At the r²SCAN level, Sc2Mg2Au3 [R-3m, no. 166] shows an interband ε2 at 3 eV of 6.9 and an interband ε2 at 5 eV of 4.3.
At the r²SCAN level, Ba2Mg15Ag2 [R-3m, no. 166] shows an interband ε2 at 0.5 eV of 113, an interband ε2 at 0.75 eV of 65, an interband ε2 at 1 eV of 39, an interband ε2 at 1.25 eV of 27, an interband ε2 at 1.5 eV of 27 and an interband ε2 at 2 eV of 16.
At the r²SCAN level, ZrNbB4 [Immm] shows an interband ε2 at 0.5 eV of 51, an interband ε2 at 0.75 eV of 38, an interband ε2 at 1 eV of 28, an interband ε2 at 1.25 eV of 22, an interband ε2 at 1.5 eV of 18 and an interband ε2 at 2 eV of 14.
At the r²SCAN level, HfRu5Al4 [P4/mmm, no. 123] shows an interband ε2 at 0.5 eV of 61, an interband ε2 at 0.75 eV of 20, an interband ε2 at 1 eV of 8.2, an interband ε2 at 1.25 eV of 5.4, an interband ε2 at 1.5 eV of 6.4 and an interband ε2 at 2 eV of 7.3.
According to r2SCAN+rVV10, Y8BiAs3Te4 [R-3m] has an interband ε2 at 0.5 eV of 14, an interband ε2 at 0.75 eV of 5.6, an interband ε2 at 1 eV of 7.1, an interband ε2 at 1.25 eV of 4.9, an interband ε2 at 1.5 eV of 3.2 and an interband ε2 at 2 eV of 4.9.
According to r2SCAN+rVV10, Y6Sn2SbSe3 [C2/m, no. 12] has an interband ε2 at 0.5 eV of 4.3, an interband ε2 at 0.75 eV of 8.7, an interband ε2 at 1 eV of 11, an interband ε2 at 1.25 eV of 10, an interband ε2 at 1.5 eV of 10 and an interband ε2 at 2 eV of 11.
According to r²SCAN, HfPd12Sn3 [P4/mmm, no. 123] has an interband ε2 at 0.5 eV of 41, an interband ε2 at 0.75 eV of 43, an interband ε2 at 1 eV of 42, an interband ε2 at 1.25 eV of 43, an interband ε2 at 1.5 eV of 41 and an interband ε2 at 2 eV of 33.
According to r²SCAN, Hf2MoNi [Fm-3m, no. 225] has an interband ε2 at 3 eV of 13 and an interband ε2 at 5 eV of 13.
According to r²SCAN, CoBe2 [Cmcm, no. 63] has an interband ε2 at 3 eV of 14 and an interband ε2 at 5 eV of 11.
At the r²SCAN level, Sc2ZrRh [P4/mmm] shows an interband ε2 at 3 eV of 9.8 and an interband ε2 at 5 eV of 8.1.
At the r²SCAN level, GdMnGe [Pnma] shows an interband ε2 at 3 eV of 12 and an interband ε2 at 5 eV of 9.6.
According to r²SCAN, IrInGe [Pnma, no. 62] has an interband ε2 at 0.5 eV of 74, an interband ε2 at 0.75 eV of 49, an interband ε2 at 1 eV of 32, an interband ε2 at 1.25 eV of 26, an interband ε2 at 1.5 eV of 20 and an interband ε2 at 2 eV of 15.